Computed values

Crystal & Symmetry & System & Method & Result \\
\hline
cubic VW & Fd-3m, No. 227 & under biaxial strain of +1.5% in the (111) plane & r2SCAN+SOC & D(E) averaged from about 0.2 eV below to about 0.2 eV above E$_{F}$ 0.907 states/eV per atom; mean Fermi speed 4.954 10⁵ m/s; total energy per atom referenced to zero strain 6.004 meV/atom; average of the two in-plane principal stresses (tension taken as positive) 4.500 GPa \\
GeSiCSn & P3m1 & at 15 GPa & MS2 & D(E) averaged from about 0.2 eV below to about 0.2 eV above E$_{F}$ 0.024 states/eV per atom \\
rhombohedral BaAg$_{2}$Zn & R-3m, No. 166 & - & DFT (r2SCAN) & D(E) averaged from about 0.2 eV below to about 0.2 eV above E$_{F}$ 0.493 states/eV per atom; mean Fermi speed 6.230 10⁵ m/s; direction-averaged ω$_{p}$ 5.056 eV; free-carrier plasma energy in the ab plane 5.784 eV; c-axis Drude plasma frequency 3.127 eV; mean ρ$_{0}$ × λ over crystal directions 15.39 10⁻¹⁶ Ω m² \\
orthorhombic W$_{2}$N & Pnnm, No. 58 & at the lattice parameters of Nb$_{2}$N & DFT (PBEsol) & D(E) averaged from about 0.2 eV below to about 0.2 eV above E$_{F}$ 0.560 states/eV per atom; direction-averaged ω$_{p}$ 5.071 eV; mean ρ$_{0}$ × λ over crystal directions 9.759 10⁻¹⁶ Ω m² \\
rhombohedral Ti$_{3}$RuCN$_{3}$ & R3m, No. 160 & - & optPBE-vdW & D(E) averaged from about 0.2 eV below to about 0.2 eV above E$_{F}$ 0.514 states/eV per atom \\
trigonal LaAl$_{2}$Si$_{2}$ & P-3m1, No. 164 & under biaxial strain of +2% in the (0001) plane & DFT (r2SCAN) & D(E) averaged from about 0.2 eV below to about 0.2 eV above E$_{F}$ 0.357 states/eV per atom; total energy per atom referenced to zero strain 6.418 meV/atom; average of the two in-plane principal stresses (tension taken as positive) 2.289 GPa \\
tetragonal Y$_{3}$CuZn$_{2}$ & P4/mmm, No. 123 & - & DFT (PBEsol) & D(E) averaged from about 0.2 eV below to about 0.2 eV above E$_{F}$ 0.974 states/eV per atom; G$_{H}$ 34.32 GPa; Young's modulus (Voigt–Reuss–Hill average) 88.50 GPa; elastic modulus C$_{11}$ 105.6 GPa; elastic modulus C$_{12}$ 55.07 GPa; elastic modulus C$_{13}$ 51.56 GPa \\
1T-TaTe$_{2}$ & P-3m1, No. 164 & - & DFT (LDA) & D(E) averaged from about 0.2 eV below to about 0.2 eV above E$_{F}$ 0.583 states/eV per atom; mean Fermi speed 5.361 10⁵ m/s \\
tetragonal V$_{3}$Se$_{2}$ & I4/mmm, No. 139 & at the lattice parameters of Nb$_{3}$Se$_{2}$ & hybrid DFT (HSE06) & D(E) averaged from about 0.2 eV below to about 0.2 eV above E$_{F}$ 0.604 states/eV per atom \\
MgScPtAu & F-43m & - & DFT (r2SCAN) & D(E) averaged from about 0.2 eV below to about 0.2 eV above E$_{F}$ 0.465 states/eV per atom; mean Fermi speed 8.579 10⁵ m/s; direction-averaged ω$_{p}$ 7.087 eV; mean ρ$_{0}$ × λ over crystal directions 8.592 10⁻¹⁶ Ω m² \\
tetragonal Pt$_{2}$CoAl$_{3}$ & P4/mmm, No. 123 & ε_[110] = -1.5%, uniaxial & HISS & D(E) averaged from about 0.2 eV below to about 0.2 eV above E$_{F}$ 0.188 states/eV per atom \\
rhombohedral LaOsH$_{6}$ & R-3m, No. 166 & - & DFT (r2SCAN) & D(E) averaged from about 0.2 eV below to about 0.2 eV above E$_{F}$ 0.127 states/eV per atom; spin polarization near E$_{F}$ -90.21 % \\
L12 TiAl3 & Pm-3m & +1% uniaxial strain along [110] & vdW-DF3-opt1 & D(E) averaged from about 0.2 eV below to about 0.2 eV above E$_{F}$ 0.591 states/eV per atom; mean Fermi speed 5.156 10⁵ m/s; total energy per atom referenced to zero strain 0.873 meV/atom; axial stress under uniaxial loading (tensile positive) 1.766 GPa \\
tetragonal LaTiPd$_{2}$Zn & I-4m2, No. 119 & - & hybrid DFT (HSE06) & D(E) averaged from about 0.2 eV below to about 0.2 eV above E$_{F}$ 0.787 states/eV per atom \\
tetragonal ordered Sr$_{1.5}$Ca$_{0.5}$Zn & P4/mmm, No. 123 & - & DFT (r2SCAN) & D(E) averaged from about 0.2 eV below to about 0.2 eV above E$_{F}$ 0.827 states/eV per atom; direction-averaged ω$_{p}$ 3.416 eV; free-carrier plasma energy in the ab plane 3.649 eV; c-axis Drude plasma frequency 2.894 eV; mean ρ$_{0}$ × λ over crystal directions 19.67 10⁻¹⁶ Ω m²; ρ$_{0λ}$ within the basal plane 17.33 10⁻¹⁶ Ω m² \\
tetragonal SrCd$_{4}$ & I4/mmm, No. 139 & at the lattice parameters of SrIn$_{4}$ & rev-vdW-DF2 & D(E) averaged from about 0.2 eV below to about 0.2 eV above E$_{F}$ 0.609 states/eV per atom \\
rhombohedral CaLuSeS & R3m, No. 160 & - & DFT (PBEsol) & D(E) averaged from about 0.2 eV below to about 0.2 eV above E$_{F}$ 0.321 states/eV per atom; mean Fermi speed 6.704 10⁵ m/s; G$_{H}$ 49.20 GPa; Young's modulus (Voigt–Reuss–Hill average) 121.5 GPa; elastic modulus C$_{11}$ 139.2 GPa; elastic modulus C$_{12}$ 35.87 GPa \\
cubic VRh & Pm-3m, No. 221 & - & LDA+SOC & D(E) averaged from about 0.2 eV below to about 0.2 eV above E$_{F}$ 1.780 states/eV per atom; highest spin magnetic moment among all atomic sites 1.113 μB; largest orbital moment magnitude on any atom 0.004 μB \\
orthorhombic IrAl$_{5}$ & Pmmm, No. 47 & under biaxial strain of +0.8% in the (010) plane & rev-vdW-DF2 & D(E) averaged from about 0.2 eV below to about 0.2 eV above E$_{F}$ 0.360 states/eV per atom \\
HfPt2Ag & P4/mmm & - & DFT (r2SCAN) & D(E) averaged from about 0.2 eV below to about 0.2 eV above E$_{F}$ 0.248 states/eV per atom; mean Fermi speed 8.022 10⁵ m/s; direction-averaged ω$_{p}$ 5.078 eV; free-carrier plasma energy in the ab plane 5.642 eV; c-axis Drude plasma frequency 3.699 eV; mean ρ$_{0}$ × λ over crystal directions 15.84 10⁻¹⁶ Ω m² \\
cubic Ba$_{2}$ZrNbO$_{6}$ & Fm-3m, No. 225 & under an applied pressure of 4 GPa & r2SCAN+SOC & D(E) averaged from about 0.2 eV below to about 0.2 eV above E$_{F}$ 0.213 states/eV per atom \\
tetragonal Hf$_{2}$Sn & I4/mmm, No. 139 & - & DFT (PBEsol) & D(E) averaged from about 0.2 eV below to about 0.2 eV above E$_{F}$ 0.507 states/eV per atom; mean Fermi speed 3.365 10⁵ m/s; G$_{H}$ 48.55 GPa; Young's modulus (Voigt–Reuss–Hill average) 128.5 GPa; elastic modulus C$_{11}$ 152.2 GPa; elastic modulus C$_{12}$ 131.6 GPa \\
cubic MgTiRuIr & F-43m, No. 216 & under biaxial strain of -2% in the (111) plane & DFT (r2SCAN) & D(E) averaged from about 0.2 eV below to about 0.2 eV above E$_{F}$ 0.633 states/eV per atom; mean Fermi speed 4.795 10⁵ m/s; total energy per atom referenced to zero strain 12.22 meV/atom; average of the two in-plane principal stresses (tension taken as positive) -6.931 GPa \\
rhombohedral Y$_{4}$PdZn$_{2}$Al & R-3m, No. 166 & - & DFT (PBEsol) & D(E) averaged from about 0.2 eV below to about 0.2 eV above E$_{F}$ 0.626 states/eV per atom; G$_{H}$ 34.59 GPa; Young's modulus (Voigt–Reuss–Hill average) 89.86 GPa; elastic modulus C$_{11}$ 124.5 GPa; elastic modulus C$_{12}$ 55.59 GPa; elastic modulus C$_{13}$ 41.74 GPa \\